First-principles data

PBEsol run on hydroxylated bixbyite In2O3(111), with 3.4 bridging OH per nm², band of the Hf-O stretch of OH bonded to Hf and In (mixed with the In-O stretch of OH bonded to Hf and In; skeletal bend at In bonded to six O; one mode per cell) at the reacting site after the step O-H* + HfCl4 → O-HfCl3* + HCl, 1.8 nm² cell (remark: the product may have lower forms) finished: mean bond distance of the stretching bonds = 2.116 Å
rev-vdW-DF2 run on Ru(cyclo[C(CH2CH2)CHCHCHCHCH])(chd) adsorbed on Ru(10-15), chd: 1,3-cyclohexadiene (remark: this method missed its lab check; a bond is so stretched that an adsorbate may be little more than its pieces; some starts fell apart, so it may be short-lived) finished: E_f [reference phases: Ru(s), CH4(g), H2(g)] = 10.05 eV
HSE06 on r²SCAN geometries run on a-InGaZnO4, O atom (bonded to 1 Ga and 2 Zn; 3.56 Å from the defect) at interstitial H (charge -1; as a hydroxyl; nearest metals Zn at 2.6 Å, Zn at 2.7 Å, In at 2.7 Å, In at 2.9 Å and Zn at 3.4 Å) (remark: such values missed their lab check; a learned potential made the glass; it may ionize in a larger cell; metals trap two of the electrons, and in HSE06 such forms are almost never as stable as charge +1) finished: ¹⁷O quadrupole coupling constant (C_Q) = -3.50 MHz
r²SCAN+rVV10 run on adsorption system of TaCl5 on hydroxylated TiO2(001) (anatase), 4.7 terminal OH nm^-2, molecular adsorption, coverage 0.78 nm⁻² (remark: not checked against measurements; the real surface's reconstruction is left out) finished: E_slab+ads − E_slab − E_ads,free = -1.57 eV